- α-cristobalite SiO2(101) with 4.9 single silanols per nm², band of the Si-O stretch of O bonded to Hf and Si (one mode per cell) at the reacting site after the step Hf-O-H* + Ti(OMe)4 → Hf-O-Ti(OMe)3* + MeOH (earlier: HfCl4 binds at O-H and loses Cl as HCl, then H2O replaces the grafted group's Cl with OH, releasing HCl (three times)), 1.6 nm² cell: DFT (PBEsol) (remark: the product may have lower forms) mean length of the stretching bonds 1.612 Å
- adsorbate-free Ir(111), band of the symmetric Ir-N stretch of N bonded to two C and two Ir (mixed with the motion of the slab's own bonds; one mode per cell) at the reacting site before the step NMe2* + H* → HNMe2 (earlier: HNMe2 dissociates at a bond to H), 1.0 nm² surface cell: r²SCAN+rVV10 mean length of the stretching bonds 2.124 Å, Cartesian force constant between the bond's two atoms (along the bond) 5.4 eV/Å², share of the named motion in the band 55 %
- hydroxylated m-HfO2(-111) surface (OH coverage: 2.3 nm⁻² terminal, 2.3 nm⁻² bridging), band of the O-H stretch of weakly hydrogen-bonded OH bonded to Hf (one mode per cell) at the reacting site after the step O-H* + RuCp2 → O-Ru(C5H5)* + CpH, 1.3 nm² surface cell: r²SCAN+rVV10 (remark: the product may have lower forms) mean length of the stretching bonds 0.963 Å, Cartesian force constant between the bond's two atoms (along the bond) 48.5 eV/Å², hydrogen-bond length from H to C 2.41 Å
- Mo(110) covered by half a monolayer of O in 3-fold hollow sites with (2×1) periodicity, band of the antisymmetric Mo-O stretch of O bonded to three Mo and Si (the higher in wavenumber of 2 such; one mode per cell) at the reacting site after the step SiMe3(NMe2) → SiMe3* + NMe2*, 1.1 nm² surface cell: rev-vdW-DF2 (remark: the product may have lower forms) mean length of the stretching bonds 2.144 Å